First-principles data

BLYP predicts that a Br1 Cs1 O4(001) slab (I4₁/amd, No. 141) (14.8 Å thick film) (remark: doubtful: it includes the strain energy of another functional's geometry) has a surface energy of 0.03 J/m2.
LDA predicts that the (010) surface of ScGaN2 (C2/m) (7.7 Å film) (remark: doubtful: it includes the strain energy of another functional's geometry) has a surface energy of 2.65 J/m2.
r2SCAN predicts that an Ir4 Pt1 V5(101) slab (P4/mmm, No. 123) (10.7 Å thick film) (remark: doubtful: the cells may differ in a second way, such as a distortion that only some of them made, so their differences needn't come from the stated change) has a surface energy of 2.83 J/m2.
r2SCAN+SOC predicts that a H2 Ta1(111) slab (Fm3̄m, No. 225) (10.4 Å thick film) has a surface energy of 1.07 J/m2.
HSE06 predicts that a Mo1 Ni2 Pt1(100) slab (I4̄m2, No. 119) (3.6 Å thick film) (remark: doubtful: it includes the strain energy of another functional's geometry) has a surface energy of 2.61 J/m2.
PBEsol predicts that a Mo1 Rh2 Ti3(101̄0) slab (P3̄m1, No. 164) (11.3 Å thick film) has a surface energy of 2.80 J/m2.
HSE06 predicts that an O3 Sn1 Sr1(112̄0) slab (R3̄c, No. 167) (5.8 Å thick film) has a surface energy of 1.04 J/m2.
HSE06 predicts that a wolframite-type FeMoO₄(001) slab (P2/c, No. 13) (4.9 Å thick film) (remark: doubtful: it includes the strain energy of another functional's geometry) has a surface energy of 0.31 J/m2.
HSE03 predicts that a Ge1 Sc2(001) slab (P4/nmm, No. 129) (7.4 Å thick film) (remark: doubtful: it includes the strain energy of another functional's geometry) has a surface energy of 0.98 J/m2.
PET-OMAD-S (machine-learned potential) predicts that a Cd2 S1 Se1(112̄0) slab (P3m1, No. 156) (4.2 Å thick film) has a surface energy of 0.30 J/m2.
r2SCAN predicts that the (010) surface of CoTiRhSe4 (Cm) (3.5 Å film) has a surface energy of 0.46 J/m2.
HSE06 gives a Pd5 V1(010) slab (Cmmm, No. 65) (22.8 Å thick film) (remark: doubtful: it includes the strain energy of another functional's geometry) a surface energy of 1.22 J/m2.
r2SCAN predicts that an Al1 La1 Zn3(100) slab (I4mm, No. 107) (4.3 Å thick film) has a surface energy of 1.24 J/m2.
PBEsol gives an As1 Fr1 Sn1(101̄0) slab (P6₃mc, No. 186) (7.3 Å thick film) a surface energy of 0.42 J/m2.
mBEEF predicts that an Au1 Bi4 Pd2(101̄1) slab (R3̄m, No. 166) (11.8 Å thick film) (remark: doubtful: it includes the strain energy of another functional's geometry) has a surface energy of 0.46 J/m2.
r2SCAN predicts that a Ba2 Ge1 O2 Te2(010) slab (P2₁/m, No. 11) (12.8 Å thick film) has a surface energy of 0.23 J/m2.
MS1 gives an Ag2 As1 Sb1 Sr1(100) slab (P4/nmm, No. 129) (4.6 Å thick film) (remark: doubtful: it includes the strain energy of another functional's geometry) a surface energy of 0.57 J/m2.
HSE06 predicts that the (11-20) surface of Cd2Hg2STe3 (R3m) (6.7 Å film) (remark: doubtful: it includes the strain energy of another functional's geometry) has a surface energy of 0.18 J/m2.
r2SCAN+D3(BJ)-ATM predicts that a Bi2 S1 Se2(010) slab (Pnma, No. 62) (8.1 Å thick film) (remark: doubtful: it includes the strain energy of another functional's geometry) has a surface energy of 0.40 J/m2.
r2SCAN gives an Al2 Ga1 N3(100) slab (C2/m, No. 12) (18.5 Å thick film) a surface energy of 1.28 J/m2.
HSE06 predicts that a Ge1 Pt2 Sn1(100) slab (Pmmn, No. 59) (4.0 Å thick film) (remark: doubtful: it includes the strain energy of another functional's geometry) has a surface energy of 0.89 J/m2.
HSE06 predicts that a Ni4 Pd4 Pt1(110) slab (I4/mmm, No. 139) (11.3 Å thick film) (remark: doubtful: it includes the strain energy of another functional's geometry) has a surface energy of 1.13 J/m2.
HSE06 predicts that a Ge1 Se5 Sn4(110) slab (I4, No. 79) (13.1 Å thick film) (remark: doubtful: it includes the strain energy of another functional's geometry) has a surface energy of 0.14 J/m2.
HSE06 gives a Ba1 Ga2 Pd5(010) slab (Immm, No. 71) (10.6 Å thick film) (remark: doubtful: it includes the strain energy of another functional's geometry) a surface energy of 1.15 J/m2.
LDA gives the (110) surface of Ta2WMn (Fm-3m) (4.4 Å film) (remark: doubtful: it includes the strain energy of another functional's geometry) a surface energy of 3.33 J/m2.
r2SCAN+SOC predicts that an Ag3 Al4 Zn4(100) slab (P1̄, No. 2) (4.7 Å thick film) (remark: doubtful: it includes the strain energy of another functional's geometry) has a surface energy of 0.96 J/m2.
PET-MAD-S 1.6 (machine-learned potential) predicts that a C2 Hf1 In2 V3(112̄0) slab (P3m1, No. 156) (6.1 Å thick film) has a surface energy of 2.20 J/m2.
r2SCAN gives a Fe1 Ir1 Ti2(110) slab (P4/mmm, No. 123) (8.4 Å thick film) (remark: doubtful) a surface energy of 2.32 J/m2.
optB88-vdW gives an Al2 Ir2 La1(100) slab (P4/nmm, No. 129) (6.4 Å thick film) (remark: doubtful: it includes the strain energy of another functional's geometry) a surface energy of 1.66 J/m2.
LDA predicts that a Mg1 Pd1 Si2 Sr1(100) slab (I4̄m2, No. 119) (8.5 Å thick film) (remark: doubtful: it includes the strain energy of another functional's geometry) has a surface energy of 1.27 J/m2.
r2SCAN gives an Al1 Co1 Ti1(001) slab (Cmcm, No. 63) (4.0 Å thick film) a surface energy of 2.12 J/m2.
HSE12 gives a Cl2 I1 Rb1 Sn1(001) slab (P2₁/m, No. 11) (8.2 Å thick film) (remark: doubtful: it includes the strain energy of another functional's geometry) a surface energy of 0.03 J/m2.